Simulation summary

Task: estimate the PET-OMat-S (machine-learned potential) result for CuV$_3$Ta$_2$ (R$\bar{3}$m, #166).
Answer: Hill shear modulus 57.70 GPa, Hill-averaged Young's modulus 155.7 GPa, elastic stiffness coefficient c$_{11}$ 233.6 GPa, elastic stiffness coefficient c$_{12}$ 146.0 GPa, elastic stiffness coefficient c$_{13}$ 124.4 GPa and elastic stiffness coefficient c$_{33}$ 296.1 GPa

Task: estimate the rev-vdW-DF2 result for Lu6TeS12 (R-3) (remark: doubtful).
Answer: N(E) within ~0.4 eV of E$_F$ 0.284 states/eV per atom

Q: What does DFT (LDA) give for ZnBa$_3$O$_4$ (Cmmm, #65)?
A: The enthalpy of formation is -2.41 eV/atom.

Task: estimate the DFT (PBEsol) result for pyrite PtN$_2$ (+2.4% biaxial strain in the (001) plane).
Answer: lowest optical phonon frequency at Γ (imaginary shown as negative) 168.2 1/cm